Computed values

crystal & system & functional & remark & result \\
\hline
the aqueous cleavage of the Ti-N bond of Ti(OH)3-NHTi(OH)3 (a cluster model of the oxidised surface of a nitride of Ti) by H2O2 (keeping its O-O bond) & 3 further explicit waters, etchant at 1 mol/L, a path on which the metal first binds the new group & PBE0-D3(BJ)/SMD//B3LYP-D4 & this method missed its lab check; includes the metal's uptake of water; the metal may hold too few waters; forms with a further bridge, which can be much lower, were left out & Gibbs energy of the fourth transition state relative to the separated reactants (Ti-N breaks and H transfer, 25 °C) -24.7 kJ/mol; Gibbs energy of the product complex relative to the separated reactants (25 °C) -112.7 kJ/mol \\
wet-chemical scission of the germanium silicate model compound GeF3–OSi(OH)3 at its Ge–O linkage by HF combined with H3O⁺ in aqueous medium & associative route in 1 M pre-associated etchant with 3 extra explicit solvent waters & ωB97M-V/SMD//B3LYP-D4 & this method missed its lab check; in ωB97M-V/SMD it lies below a neighboring minimum, so is no barrier from that side & Gibbs energy of the fourth transition state relative to the separated reactants (H transfer, 25 °C) -20.2 kJ/mol \\
the aqueous cleavage of the Si-O bond of SiF3-OAl(OH)2(H2O) (a cluster model of a silicate of Al) by HF2⁻ & 3 further explicit waters, etchant at 1 mol/L, associative path & ωB97M-V/SMD//B3LYP-D4 & this method missed its lab check; includes the metal's uptake of water; the metal may hold too few waters; forms with a further bridge, which can be much lower, were left out & Gibbs energy of the fourth transition state relative to the separated reactants (Si-O breaks, 25 °C) -13.9 kJ/mol; Gibbs energy of the product complex relative to the separated reactants (25 °C) -22.3 kJ/mol \\
reaction in which Br2 in water oxidizes the cadmium–tellurium bond of the CdTe model cluster Cd(OH)(H2O)2-TeH & stepwise oxidative pathway, 1 M etchant, 3 added explicit waters & ωB97M-V/SMD//B3LYP-D4 & this method missed its lab check; in ωB97M-V/SMD it lies below a neighboring minimum, so is no barrier from that side; the vibrations don't confirm a saddle; a structure keeps a stray imaginary mode; includes the metal's uptake of water; the metal may hold too few waters & Gibbs energy of the fourth transition state relative to the separated reactants (Cd-Br forms and Cd-Te breaks, 25 °C) -156.7 kJ/mol \\
breaking of the Si-N bond in a cluster model of SiCN, SiF3-NHCH3, on reaction with HF in the aqueous phase & associative attack at 1 molar etchant, with 3 more water molecules included explicitly & ωB97M-V/C-PCM//B3LYP-D4 & this method missed its lab check & Gibbs energy of the fourth transition state relative to the separated reactants (Si-N breaks and 3 H transfers, 25 °C) 0.5 kJ/mol; Gibbs energy of the product complex relative to the separated reactants (25 °C) -104.3 kJ/mol \\
Si-Si bond cleavage in SiH2F-SiH3 (a cluster model of silicon) by NH2O⁻ in aqueous solution & associative attack at 1 molar etchant, with 3 more water molecules included explicitly & PBE0-D3(BJ)/SMD//B3LYP-D4 & this method missed its lab check & Gibbs energy of the fourth transition state relative to the separated reactants (H transfer, 25 °C) -5.6 kJ/mol; Gibbs energy of the product complex relative to the separated reactants (25 °C) -120.7 kJ/mol \\
Si–N bond cleavage by aqueous H2PO4⁻ in the silicon nitride cluster model Si(NH2)F2-N(SiH3)2 & associative attack at 1 molar etchant, with 3 more water molecules included explicitly & ωB97M-V/SMD//B3LYP-D4 & this method missed its lab check; in ωB97M-V/SMD it lies below a neighboring minimum, so is no barrier from that side & Gibbs energy of the fourth transition state relative to the separated reactants (H transfer, 25 °C) -36.1 kJ/mol \\
breaking of the Ge-O bond in a cluster model of GeO2, Ge(OH)3-OGe(OH)3, on reaction with HF in the aqueous phase & microsolvated with 1 extra H2O, 1 mol·L⁻¹ etchant, associative (via adduct) & LC-ωPBE-D3(BJ)/SMD//B3LYP-D4 & this method missed its lab check & Gibbs energy of the fourth transition state relative to the separated reactants (Ge-O breaks, 25 °C) 23.5 kJ/mol; Gibbs energy of the product complex relative to the separated reactants (25 °C) 14.0 kJ/mol \\
the aqueous cleavage of the Si-Si bond of SiF3-SiF3 (a cluster model of silicon) by HF2⁻ & 3 further explicit waters, etchant at 1 mol/L, associative path & r²SCAN-D4/SMD//B3LYP-D4 & this method missed its lab check; in ωB97M-V/SMD it lies below a neighboring minimum, so is no barrier from that side & Gibbs energy of the fourth transition state relative to the separated reactants (2 H transfers, 25 °C) -60.4 kJ/mol \\
HF-mediated cleavage, with H3PO4, of the Si–O bond in the SiO_xN_y cluster Si(NH2)2(OH)–OSiH3 in aqueous solution & associative route in 1 M pre-associated etchant with 3 extra explicit solvent waters & PBE0-D3(BJ)/SMD//B3LYP-D4 & this method missed its lab check; in ωB97M-V/SMD it lies below a neighboring minimum, so is no barrier from that side & Gibbs energy of the fourth transition state relative to the separated reactants (H transfer, 25 °C) -71.8 kJ/mol; Gibbs energy of the fifth transition state relative to the separated reactants (H transfer, 25 °C) -65.8 kJ/mol \\
NH3-facilitated splitting of the Si–N linkage of Si(NHSiH3)2(NH2)-NHSiH3 (a molecular model of silicon nitride) by water in aqueous media & associative attack at 1 molar etchant, with 3 more water molecules included explicitly & r²SCAN-D4/SMD//B3LYP-D4 & this method missed its lab check; in ωB97M-V/SMD it lies below a neighboring minimum, so is no barrier from that side & Gibbs energy of the fourth transition state relative to the separated reactants (H transfer, 25 °C) 43.1 kJ/mol \\
cleavage of the Ge–O bond of GeF3–OSi(OH)3, a molecular model of germanium silicate, by H2O2 in aqueous solution with retention of the O–O linkage & associative attack at 1 molar etchant, with 3 more water molecules included explicitly & ωB97M-V/C-PCM//B3LYP-D4 & this method missed its lab check & Gibbs energy of the fourth transition state relative to the separated reactants (Ge-O breaks, 25 °C) 2.9 kJ/mol; Gibbs energy of the product complex relative to the separated reactants (25 °C) 5.4 kJ/mol \\
Si–N bond cleavage by aqueous H2F3⁻ in the silicon nitride cluster model Si(NHSiH3)(NH2)2-NHSiH3 & associative attack at 1 molar etchant, with 3 more water molecules included explicitly & r²SCAN-D4/SMD//B3LYP-D4 & this method missed its lab check; in ωB97M-V/SMD it lies below a neighboring minimum, so is no barrier from that side & Gibbs energy of the fourth transition state relative to the separated reactants (H transfer, 25 °C) -54.9 kJ/mol \\
HF-mediated Si–N bond cleavage in the SiF3-NHSiH3 cluster model of SiN_x in water & associative attack at 1 molar etchant, with 2 more water molecules included explicitly & PBE0-D3(BJ)/SMD//B3LYP-D4 & this method missed its lab check; no saddle was found, so a constrained structure stands in for it & Gibbs energy of the fourth transition state relative to the separated reactants (Si-N breaks, 25 °C) 1.2 kJ/mol \\
the aqueous cleavage of the Si-O bond of SiF3-OSi(OH)3 (a cluster model of SiO2) by H3PO4 & 2 further explicit waters, etchant at 1 mol/L, associative path & PBE0-D3(BJ)/SMD//B3LYP-D4 & this method missed its lab check; the vibrations don't confirm a saddle & Gibbs energy of the fourth transition state relative to the separated reactants (Si-O breaks, 25 °C) 45.9 kJ/mol \\
the aqueous cleavage of the Si-N bond of Si(CH3)(NH2)2-NHSiH3 (a cluster model of SiCN) by HF with HCl & 3 further explicit waters, etchant at 1 mol/L, its parts already together, associative path & PBE0-D3(BJ)/SMD//B3LYP-D4 & this method missed its lab check; no saddle was found, so a constrained structure stands in for it & Gibbs energy of the fourth transition state relative to the separated reactants (Si-N breaks, 25 °C) -68.1 kJ/mol \\
aqueous-phase hydrolysis of the Si-O linkage by H3O⁺ in the SiF3-OSiH3 cluster representing SiO2 & associative attack at 1 molar etchant, with 6 more water molecules included explicitly & LC-ωPBE-D3(BJ)/SMD//B3LYP-D4 & this method missed its lab check; no saddle was found, so a constrained structure stands in for it; probably too high, as the hydronium must stay beside the bond & Gibbs energy of the fourth transition state relative to the separated reactants (Si-O breaks, 25 °C) 44.8 kJ/mol \\
the aqueous cleavage of the Si-N bond of Si(NH2)3-NHSiH3 (a cluster model of silicon nitride) by water (helped by H3PO4) & 3 further explicit waters, etchant at 1 mol/L, associative path & r²SCAN-D4/SMD//B3LYP-D4 & this method missed its lab check & Gibbs energy of the fourth transition state relative to the separated reactants (H transfer, 25 °C) -42.9 kJ/mol; Gibbs energy of the fifth transition state relative to the separated reactants (Si-N breaks, 25 °C) -37.9 kJ/mol \\
Si–Si bond-breaking reaction of OH⁻ with SiF3-SiF3, a cluster model for silicon, in water & associative attack at 1 molar etchant, with 3 more water molecules included explicitly & LC-ωPBE-D3(BJ)/SMD//B3LYP-D4 & this method missed its lab check; in ωB97M-V/SMD it lies below a neighboring minimum, so is no barrier from that side & Gibbs energy of the fourth transition state relative to the separated reactants (Si-O forms and 2 H transfers, 25 °C) -87.2 kJ/mol \\